[rMS-RPBEl] tetragonal Fe₄Pd₃Pt (space group I4/mmm, No. 139), spin-restricted (remark: doubtful: it includes the strain energy of another functional's geometry): energy relative to the ferromagnetic start = 1136 meV per Fe atom
[HISS] monoclinic Cd₃Fe₂Y₄ (space group P2/m, No. 10), spin-restricted (remark: doubtful: it includes the strain energy of another functional's geometry): energy relative to the ferromagnetic start = 1315 meV per Fe atom
[BLYP] orthorhombic FePbSn (space group Ima2, No. 46), alternating spin-up and spin-down (110) planes (remark: doubtful: it includes the strain energy of another functional's geometry): energy relative to the ferromagnetic start = 130.0 meV per Fe atom
[SCAN] tetragonal Fe₂Nb₃W (space group P4/mmm, No. 123), spin-restricted (remark: doubtful: it includes the strain energy of another functional's geometry): energy relative to the ferromagnetic start = 326.2 meV per Fe atom
[BEEF-vdW] orthorhombic AlFe₂Ge (space group Fmm2, No. 42), alternating spin-up and spin-down (010) planes (remark: doubtful: it includes the strain energy of another functional's geometry): energy relative to the ferromagnetic start = 0.34 meV per Fe atom
[r2SCAN] Cs2FeBrF6 (space group I4/mmm), no spin: energy relative to the ferromagnetic start = 2406 meV per Fe atom
[rVV10+U] ScBiFe2O6 (space group R3), no spin (remark: doubtful: it includes the strain energy of another functional's geometry): energy relative to the ferromagnetic start = 2052 meV per Fe atom
[SCAN+rVV10] orthorhombic BaFeO₅Sr₂ (space group Immm, No. 71), alternating spin-up and spin-down (001) planes (remark: doubtful: it includes the strain energy of another functional's geometry): energy relative to the ferromagnetic start = 51.89 meV per Fe atom
[OFR2] trigonal BaFeO₆Sb (space group P312, No. 149), spin-restricted (remark: doubtful: it includes the strain energy of another functional's geometry): energy relative to the ferromagnetic start = 1162 meV per Fe atom
[r2SCAN] orthorhombic Fe₅PdPt₆ (space group Cmmm, No. 65), spin-restricted (remark: doubtful: it includes the strain energy of another functional's geometry): energy relative to the ferromagnetic start = 1526 meV per Fe atom
[HISS] hexagonal AlFe₆Ge (space group P-6m2, No. 187), alternating spin-up and spin-down (0001) planes (remark: doubtful: it includes the strain energy of another functional's geometry): energy relative to the ferromagnetic start = 311.1 meV per Fe atom
[PBEsol] La3FeGaS7 (space group P63), no spin: energy relative to the ferromagnetic start = -0.05 meV per Fe atom
[SOGGA11] tetragonal Fe₂HgPd₁₂Zn (space group I4/mmm, No. 139), alternating spin-up and spin-down (101) planes (remark: doubtful: it includes the strain energy of another functional's geometry): energy relative to the ferromagnetic start = 132.9 meV per Fe atom
[rSCAN] BaFePtO6 (space group P-31c), spins alternating (0001) planes (remark: doubtful: it includes the strain energy of another functional's geometry): energy relative to the ferromagnetic start = 24.12 meV per Fe atom
[r2SCAN] RaSrCaFeS6 (space group F-43m), spins alternating (111) planes (remark: doubtful: it includes the strain energy of another functional's geometry): energy relative to the ferromagnetic start = 5.11 meV per Fe atom
[LDA] trigonal Fe₂Ga₂O₅ (space group P-3m1, No. 164), spin-restricted (remark: doubtful: it includes the strain energy of another functional's geometry): energy relative to the ferromagnetic start = 603.8 meV per Fe atom
[vdW-DF] tetragonal Fe₃N₂ (space group I4/mmm, No. 139), spin-restricted (remark: doubtful: it includes the strain energy of another functional's geometry): energy relative to the ferromagnetic start = 375.9 meV per Fe atom
[LAK] tetragonal Fe₂GeSbZr₂ (space group I-42d, No. 122), spin-restricted (remark: doubtful: it includes the strain energy of another functional's geometry): energy relative to the ferromagnetic start = 879.5 meV per Fe atom
[rMS-RPBEl] monoclinic Al₂Fe₈Si (space group C2/m, No. 12), alternating spin-up and spin-down (010) planes (remark: doubtful: it includes the strain energy of another functional's geometry): energy relative to the ferromagnetic start = 86.06 meV per Fe atom
[AM05] ScFeGe (space group I4/mmm), no spin (remark: doubtful: it includes the strain energy of another functional's geometry): energy relative to the ferromagnetic start = -0.71 meV per Fe atom
[mBEEF] monoclinic Au₈Fe₃ (space group C2/m, No. 12), spin-restricted (remark: doubtful: it includes the strain energy of another functional's geometry): energy relative to the ferromagnetic start = 1729 meV per Fe atom
[LDA] tetragonal B₄Fe₄PdPt (space group P4/m, No. 83), alternating spin-up and spin-down (001) planes (remark: doubtful: it includes the strain energy of another functional's geometry): energy relative to the ferromagnetic start = 53.24 meV per Fe atom
[BLYP] tetragonal FeGe₂Sc₂Zn₄ (space group I4/mmm, No. 139), spin-restricted (remark: doubtful: it includes the strain energy of another functional's geometry): energy relative to the ferromagnetic start = 448.0 meV per Fe atom
[LDA] Cs2FeF6 (space group P-3m1), spins alternating (0001) planes (remark: doubtful: it includes the strain energy of another functional's geometry): energy relative to the ferromagnetic start = -65.20 meV per Fe atom
[LDA+U] tetragonal AsFeO₆Sr₂ (space group I4/m, No. 87), spin-restricted (remark: doubtful: it includes the strain energy of another functional's geometry): energy relative to the ferromagnetic start = 2726 meV per Fe atom
[BEEF-vdW] tetragonal AgFe₈ (space group I4/mmm, No. 139), spin-restricted (remark: doubtful: it includes the strain energy of another functional's geometry): energy relative to the ferromagnetic start = 344.4 meV per Fe atom
[MS1] gupeiite (Fe₃Si), spin-restricted: energy relative to the ferromagnetic start = 315.4 meV per Fe atom
[PBEsol] FeHgO (space group C2/m), no spin (remark: doubtful): energy relative to the ferromagnetic start = 268.0 meV per Fe atom
[AM05+U] Sr2Fe2OSe2F2 (space group I4/mmm), no spin (remark: doubtful: it includes the strain energy of another functional's geometry): energy relative to the ferromagnetic start = 2069 meV per Fe atom
[HISS] tetragonal FeTa₂W (space group P4/mmm, No. 123), spin-restricted (remark: doubtful: it includes the strain energy of another functional's geometry): energy relative to the ferromagnetic start = 425.5 meV per Fe atom
[WC] orthorhombic FeO₆Sc₃ (space group Cmc2₁, No. 36), alternating spin-up and spin-down (001) planes (remark: doubtful: it includes the strain energy of another functional's geometry): energy relative to the ferromagnetic start = -26.70 meV per Fe atom
[r2SCAN] orthorhombic Fe₁₂GaGe₃ (space group Imm2, No. 44), alternating spin-up and spin-down (010) planes (remark: doubtful: it includes the strain energy of another functional's geometry): energy relative to the ferromagnetic start = 239.5 meV per Fe atom